Formula  System  Theory  Remark  Result
near-interface As_Ga in the Al2O3/As-terminated In0.5Ga0.5As(001) system  5.5 Å into the In0.5Ga0.5As from interface 1, the upper As-terminated (001) face of In0.5Ga0.5As against Al2O3  TASK  one site in one model; one charge is only metastable; the same calculation in HSE06 missed its lab check  trap energy ET − EV for the +2/+1 transition, with respect to the In0.5Ga0.5As valence band -0.03 eV
In vacancy near the interface of pseudomorphic In0.5Ga0.5As on InP(001)  2.2 Å into the In0.5Ga0.5As from interface 1, at a site bonded to 4 As  HISS  one site in one model; one charge is only metastable; the defect moves or rebonds away from this site; not converged with the cell's size; the same calculation in HSE06 missed its lab check  trap energy ET − EV for the +1/0 transition, with respect to the In0.5Ga0.5As valence band 0.94 eV